First-principles data

chalcopyrite lithium indium telluride
functional: PBE+D3(BJ)
average electron effective mass: 0.17 m0

CrAlO2Cl2 (Pmm2), +1.5% uniaxial strain along [010]
functional: rev-vdW-DF2
remark: doubtful
average electron effective mass: 1.33 m0

H$_{4}$InNF$_{4}$ (I4/mcm, tetragonal)
functional: PBE+D3(BJ)
average electron effective mass: 0.55 m0

Ge$_{4}$SSe$_{2}$Te (Cm, monoclinic)
functional: DFT-PBE
average electron effective mass: 0.23 m0

Zr$_{3}$HfBa$_{4}$O$_{12}$ (Im$\bar{3}$m, cubic), +2% biaxial strain parallel to (001)
functional: DFT-PBE
average electron effective mass: 0.48 m0

Mg2TiGeO6 (R3)
functional: DFT-PBEsol
average electron effective mass: 1.29 m0

SnPbCl$_{4}$ (C2/m, monoclinic)
functional: DFT (LDA)
average electron effective mass: 0.77 m0

Mo$_{4}$SSe$_{7}$ (Cm, monoclinic)
functional: PBE+D3(BJ)
remark: doubtful
average electron effective mass: 0.53 m0

wurtzite SiGe (P63mc)
functional: DFT-r2SCAN
average electron effective mass: 0.28 m0

aluminum niobate (AlNbO$_{4}$) (P$\bar{4}$m2, tetragonal), at 5 gigapascals
functional: DFT-PBEsol
remark: doubtful
average electron effective mass: 0.71 m0

GeSi$_{2}$O$_{6}$ (C2, monoclinic)
functional: AM05
average electron effective mass: 0.55 m0

Zn$_{3}$CdMg$_{2}$O$_{6}$ (Cm, monoclinic)
functional: DFT-PBEsol
average electron effective mass: 0.21 m0